Computed values

Task: estimate the PET-OMat-S (machine-learned potential) result for tetragonal NbZn$_2$Ga intermetallic (space group P4/mmm).
Answer: bulk modulus 121 GPa

Task: estimate the PET-MAD-S 1.6 (machine-learned potential) result for GaB2P3 (space group P3m1).
Answer: bulk modulus 126 GPa

Q: What does PET-OMat-S (machine-learned potential) give for tetragonal LaCuGa$_2$Al intermetallic (space group I$\bar{4}$m2)?
A: The bulk modulus is 79 GPa.

Task: estimate the PBEsol result for rhombohedral sodium rhodium telluride (NaRhTe$_2$) (space group R$\bar{3}$m).
Answer: bulk modulus 44 GPa

Q: What does PBEsol give for Ti4In3 (space group P6/mmm)?
A: The bulk modulus is 108 GPa.

Q: What does MACE-MPA-0 (machine-learned potential) give for monoclinic AcLaTl$_2$Se$_2$S$_2$ (space group P2/m)?
A: The bulk modulus is 35 GPa.

Task: estimate the rVV10 result for monoclinic HfTh$_2$O$_3$I$_6$ (space group Cm).
Answer: bulk modulus 45 GPa

Task: estimate the r²SCAN result for orthorhombic nickel sulfide (Ni$_3$S) (space group Cmcm).
Answer: bulk modulus 148 GPa

Q: What does r²SCAN give for triclinic ordered Ag$_2$ZnSiSe$_{1.5}$S$_{2.5}$ (space group P1)?
A: The bulk modulus is 62 GPa.

Task: estimate the PET-MAD-S 1.6 (machine-learned potential) result for HfTaNbMo3 (space group Cmm2).
Answer: bulk modulus 155 GPa

Task: estimate the PBEsol result for orthorhombic Ba$_2$SrY intermetallic (space group Pmmm).
Answer: bulk modulus 15 GPa

Q: What does MACE-MPA-0 (machine-learned potential) give for orthorhombic Mg$_3$InSc$_4$Ni$_2$ intermetallic (space group Amm2)?
A: The bulk modulus is 57 GPa.